crystal & space group & case & method & remark & result \\
\hline
ζ-Fe2N-type ditungsten carbide & - & [001] axis strained uniaxially by -0.8% & PET-OMat-S (machine-learned potential) & - & min. optical phonon freq. at Γ (imag. as negative) 102.9 1/cm \\
TlAlSSe & No. 160 & under biaxial strain of +1.5% in the (0001) plane & PET-OMat-S (machine-learned potential) & - & min. optical phonon freq. at Γ (imag. as negative) 39.79 1/cm \\
NiAs-type CoS & P63/mmc & - & PET-OMat-S (machine-learned potential) & - & min. optical phonon freq. at Γ (imag. as negative) 79.99 1/cm \\
antifluorite lithium oxide & - & under biaxial strain of -2% in the (111) plane & LAK & doubtful: the cell isn't fully relaxed & min. optical phonon freq. at Γ (imag. as negative) 444.3 1/cm \\
half-Heusler NiTiSb & - & - & PBEsol & - & min. optical phonon freq. at Γ (imag. as negative) 214.0 1/cm \\
NaNbSe2 & P63/mmc & - & vdW-DF-cx & - & min. optical phonon freq. at Γ (imag. as negative) 39.48 1/cm \\
Pt$_4$Bi$_7$Sb & No. 146 & - & PET-MAD-S 1.6 (machine-learned potential) & - & min. optical phonon freq. at Γ (imag. as negative) 42.76 1/cm \\
molybdenum diselenide & - & sheet & MACE-MPA-0+D3(BJ) (machine-learned potential) & - & min. optical phonon freq. at Γ (imag. as negative) 154.1 1/cm \\
Li4SiO4 & Cmcm & - & rigid-ion Morse (force field) & - & min. optical phonon freq. at Γ (imag. as negative) 91.71 1/cm \\
GeSi3O8 & Cmmm & +1% biaxial strain in the (001) plane, other dimensions held & PBEsol & - & min. optical phonon freq. at Γ (imag. as negative) 207.1 1/cm; orientationally averaged electronic relative permittivity ε$_r$,∞ 3.704; polarization-averaged long-wavelength refractive index 1.925 \\
Ti2MoRu3 & P4/mmm & - & PET-OMAD-S (machine-learned potential) & - & min. optical phonon freq. at Γ (imag. as negative) 109.7 1/cm \\
HfAu$_2$ & No. 139 & at 4 GPa & PBEsol & - & min. optical phonon freq. at Γ (imag. as negative) 105.7 1/cm \\